First-principles data

## reaction SiBrCl3* → SiCl3* + Br* on Si-terminated ZrSi2(021) (axes c < a < b)
harmonic transition-state theory on rev-vdW-DF2 results
remark: this method missed its lab check on barriers; DFT didn't follow the whole path
base-10 logarithm of the forward reaction rate constant in s⁻¹ at 200 °C: 10.1
base-10 logarithm of the forward reaction rate constant in s⁻¹ at 300 °C: 10.5
base-10 logarithm of the forward reaction rate constant in s⁻¹ at 400 °C: 10.8
log10 k_b (s⁻¹ per site, unit coverages) at 300 °C: -5.5
reactive sticking coefficient at 300 °C (log10): -2.9